Computed values

ωB97M-V//PBE0-D3(BJ) predicts that the gas-phase reaction W(OiPr)6 + H2O → W(OH)(OiPr)5 + iPrOH (remark: not checked against measurements) has a reaction enthalpy at 298 K of 26.0 kJ/mol, a Gibbs energy of reaction at 298 K and 1 bar of 8 kJ/mol, a Gibbs energy of reaction at 500 K and 1 bar of -6 kJ/mol and a Gibbs energy of reaction at 700 K and 1 bar of -21 kJ/mol.
r²SCAN predicts that oxygen vacancy with incorporated fluorine near the interface of amorphous SiO₂ on amorphous InGaZnO₄, model 2 (a-SiO₂ side of interface 1, d = 5.7 Å) (remark: one site in one model; one charge is only metastable; the same calculation in HSE06 missed its lab check) has a transition level above valence band of amorphous InGaZnO4 (+1/0) of 2.75 eV.
r²SCAN predicts that an O atom (bonded to 4 In; to 3 In without the defect; 2.47 Å from the defect) at interstitial H (charge -1; as H on metal; nearest metals In at 1.8 Å, In at 2.0 Å, Ga at 2.4 Å, In at 2.9 Å and In at 3.5 Å) in amorphous In-Ga-O with In:Ga = 3:1 (remark: such values missed their lab check; a learned potential made the glass; usually not the lowest form at this charge; includes a lasting rearrangement of the glass) has a quadrupole coupling C_Q of ¹⁷O of 3.47 MHz and a field-gradient asymmetry η of 0.74.
r2SCAN+rVV10 gives Pca2₁ ZrO₂ with La on 6.25% and Nb on 6.25% of the cation sites (zero external stress, one Zr₂₈La₂Nb₂O₆₄ SQS supercell, one domain, index 1 for the long axis and 3 for the polar axis, pointing along P relative to fluorite) (remark: not checked against measurements) a piezoelectric constant d33 of -3.7 pm/V, a piezoelectric constant d31 of -4.2 pm/V, a piezoelectric constant d32 of -2.6 pm/V, a piezoelectric constant d15 of -3.7 pm/V, a piezoelectric constant d24 of 10.0 pm/V and a piezoelectric constant d33,f of a clamped film (along c) of -5.87 pm/V.
rev-vdW-DF2 predicts that the band of the less bonded N-H stretch of hydrogen-bonded NH2 bonded to Al (3 modes per cell) on AlN(0001), with NH2 on three in four of the top Al atoms and NH3 on the rest (1.0 nm² cell) (remark: the slab has an unscreened polarization field) has a harmonic wavenumber (intensity-weighted mean) of 3416 cm-1.
ωB97X-D3(BJ) gives the gas-phase oxidative addition Ir(C2H4)Cp + SiH2Cl2 → Ir(SiH2Cl)(C2H4)CpCl a reaction entropy at 298 K and 1 bar of -182.3 J/(mol K) and a zero-point contribution to the reaction enthalpy of 11.6 kJ/mol.
r2SCAN+rVV10 gives Sc-doped m-HfO₂ (space group P21/c), 6.25 cat.% Sc, with 1.56% compensating and 1.56% uncompensated vacancies on the O sites (fully relaxed Hf₃₀Sc₂O₆₂ supercell, one special quasi-random structure) a mean Bader charge of Sc of 2.11 e, a mean Bader charge of Hf of 2.68 e and a mean Bader charge of O of -1.36 e.
CCSD(T)//PBE0-D3(BJ) gives the gas-phase reaction Cu(NEt2) → CuH + EtN=CHMe (remark: not checked against measurements) an activation enthalpy at 298 K (one step) of 127.3 kJ/mol.
LAK on r2SCAN geometries gives an O atom (bonded to 1 In and 3 Zn; 2.65 Å from the defect) at interstitial H (charge +1; as a hydroxyl; nearest metals Zn at 2.4 Å, Zn at 2.5 Å, Ga at 2.6 Å, In at 2.8 Å and Zn at 2.8 Å) in InGaZnO₄ (amorphous, quench rate = 270 K/ps) (remark: such values missed their lab check; a learned potential made the glass; includes a lasting rearrangement of the glass) a quadrupole coupling C_Q of ¹⁷O of -3.42 MHz.
LC-ωPBE-D3(BJ)/SMD//B3LYP-D4 predicts that the reaction of H₃O⁺(aq) with the HfO₂ model cluster Hf(OH)₃-OHf(OH)₃ that hydrolyzes the Hf–O bond (no further explicit waters, etchant at 1 mol/L, hydrolysis) (remark: this method missed its lab check; the metal has fewer neighbors than in many solids, so may react far more easily than its film; the metal may hold too few waters; with so few waters the separated reactants lie too high, so the etchant seems too reactive; ωB97M-V's barriers on metals are below measured ones; forms with a further bridge, which can be much lower, were left out) has a Gibbs energy barrier at 25 °C (largest rise from the reactants or any minimum reached first) of 63.3 kJ/mol and a log10 of the Eyring rate per bond in s⁻¹ (25 °C, 1 mol/L of etchant) of 1.7.
RPBE ΔSCF on r2SCAN+rVV10 geometries predicts that a surface Ti atom (bonded to 5 N, and to C of the adsorbate; 0.2 Å above the adsorbate-free surface's top heavy atom) beside intact adsorbed tricarbonyl(1,3-cyclohexadiene)ruthenium on clean (100)-oriented TiN surface (surface coverage 0.86 nm⁻²) (remark: its lab check passed, but had no case like this; its calibration, in a metal, may not carry over) has a core-level Ti 2p3/2 binding energy (from the Fermi level, calibrated to one measured line) of 454.75 eV.
r2SCAN + Boltzmann transport with a constant mean free path gives RbAu3Ga2 (Pnma) (r2SCAN structure, axes b < c < a) (remark: not checked against measurements) a transverse orbital magnetoresistance Δρ/ρ (averaged over three axes, with field times mean free path at 100 T nm) of 3.3 %, a transverse orbital magnetoresistance Δρ/ρ (averaged over three axes, with field times mean free path at 1000 T nm) of 73 %, a longitudinal orbital magnetoresistance Δρ/ρ (averaged over three axes, with field times mean free path at 100 T nm) of 2.0 % and a longitudinal orbital magnetoresistance Δρ/ρ (averaged over three axes, with field times mean free path at 1000 T nm) of 27 %.